Simulation summary

According to DFT-PBEsol, RuNiZnGa in F-43m has a frequency of the lowest Γ-point optical mode (negative values denote imaginary frequencies) of 191.5 cm^-1, an EPC constant λ of 0.108 and an electronic mean free path at room temperature of 22.16 nm.
At the PET-OMAD-S (machine-learned potential) level, Ir₂B in Pnnm shows a frequency of the lowest Γ-point optical mode (negative values denote imaginary frequencies) of -41.78 cm^-1.
At the AM05 level, NaSnH in P2₁/m shows a frequency of the lowest Γ-point optical mode (negative values denote imaginary frequencies) of 80.88 cm^-1.
According to hybrid DFT (HSE06), Cd5Se3Te2 in R3m (-0.75% uniaxial strain along [0001]) has a frequency of the lowest Γ-point optical mode (negative values denote imaginary frequencies) of 22.50 cm^-1.
At the hybrid DFT (HSE06) level, WN in P6₃mc shows a frequency of the lowest Γ-point optical mode (negative values denote imaginary frequencies) of -95.51 cm^-1.
At the hybrid DFT (HSE06) level, BaNa₂Y in P4/mmm (with the lattice vectors of BaCa₂Y) shows a frequency of the lowest Γ-point optical mode (negative values denote imaginary frequencies) of 40.39 cm^-1.
At the DFT (r2SCAN) level, YAlSn in P-6m2 (on the lattice of LaAlSn) shows a frequency of the lowest Γ-point optical mode (negative values denote imaginary frequencies) of -78.81 cm^-1.
At the rev-vdW-DF2 level, LiI in P-3m1 (+1% strain applied along the [1-100] axis) shows a frequency of the lowest Γ-point optical mode (negative values denote imaginary frequencies) of 47.36 cm^-1.